Calculated properties

2H-SiC (P63mc), -1.2% uniaxial strain along [0001] by PBEsol => lowest optical phonon at the zone centre (negative if imaginary) 252.7 cm⁻¹, mean lattice thermal conductivity at 300 K 530.4 W/(m K), lattice thermal conductivity across the c axis at 300 K 555.5 W/(m K), lattice thermal conductivity along the c axis at 300 K 480.0 W/(m K), mean lattice thermal conductivity at 300 K with a single isotope of each element 601.9 W/(m K) [experiment: SiC (6H, P63mc): thermal conductivity 4.9 W/(cm K), or 490 W/(m K) (single crystal, in the basal plane, 300 K, n-type, N impurity 1e17 per cm3, longitudinal heat flow); unstrained SiC (4H, P63mc): thermal conductivity 345 W/(m K) (single crystal, along c, 300 K, semi-insulating); unstrained SiC (α, P63mc): thermal conductivity 490 W/(m K) (300 K)]